Calculated properties

atomic F adsorbed on Ni-terminated δ-Ni2Si(100) (axes b < a < c)
functional: rev-vdW-DF2
minimum bond length from adsorbed-species fluorine to surface silicon: 1.65 Å

F₂ on unpassivated NiSi(010) in Pnma notation (short axis = b), coverage 0.89 per nm², reacted: split into 2 × F (on Si), 1 F-F bond opened
functional: RPBE
remark: the thin slab distorts; the surface is metastable, as it has a lower form
min. d(F–Si), adsorbate F to surface Si: 1.64 Å

XeF₂ on an initially clean (111) surface of CoSi₂, topmost layers Si-Co-Si, coverage 0.91 per nm², reacted: split into Xe (unbound) and 2 × F (on Si), 2 Xe-F bonds opened
functional: rev-vdW-DF2
min. d(F–Si), adsorbate F to surface Si: 1.62 Å

atomic F adsorbed on Si-terminated tetragonal MoSi2(112) precovered with 14.5 F per nm², slab area 1.24 × 10⁻¹⁴ cm² per cell
functional: rev-vdW-DF2
remark: the surface itself rearranges; the layer has a lower arrangement that the search missed; may include a further rebuilding of the surface
minimum bond length from adsorbed-species fluorine to surface silicon: 1.80 Å

CH₃F/Si(100) adsorption system, bare p(2×2) substrate with buckled dimers, molecular adsorbate, areal density 0.85 nm⁻²
functional: r2SCAN+rVV10
min. d(F–Si), adsorbate F to surface Si: 2.03 Å
largest Δd(C-F) on adsorption: 0.071 Å
largest Δd(C-H) on adsorption: -0.006 Å

atomic F adsorbed on Si-terminated C49-TiSi2(021) (axes a < c < b)
functional: rev-vdW-DF2
minimum bond length from adsorbed-species fluorine to surface silicon: 1.72 Å
minimum bond length from adsorbed-species fluorine to surface titanium: 2.27 Å

atomic F adsorbed on Si0.5Ge0.5(100)-(2×1), with one H on each dimer atom, coverage 0.82 per nm²
functional: r2SCAN+rVV10
remark: one random arrangement of the alloy; a bond of the surface opens
min. d(F–Si), adsorbate F to surface Si: 1.62 Å

MoF₆ adsorbed on the Si-terminated Mo₅Si₃(110) surface
functional: rev-vdW-DF2
minimum bond length from adsorbed-species fluorine to surface silicon: 1.74 Å
minimum bond length from adsorbed-species fluorine to surface molybdenum: 2.21 Å
maximum Mo-F bond length within the adsorbate: 2.21 Å